First-principles data

1. Si(100)-(2×1):Br with one Br per dimer Si atom, recoil ejection of Br from the surface, outermost Br coordinated to 1 Si of the surface, one run after a 4.879 eV kick straight out along the normal, lateral cell area 1.18 nm², 0 K: r2SCAN molecular dynamics bromine height increase Δh at 16.14 fs 0.53 angstrom, bromine height increase Δh at 34.81 fs 1.06 angstrom, bromine height increase Δh at 53.45 fs 1.50 angstrom, bromine height increase Δh at 81.28 fs 2.00 angstrom, bromine height increase Δh at 121.02 fs 2.53 angstrom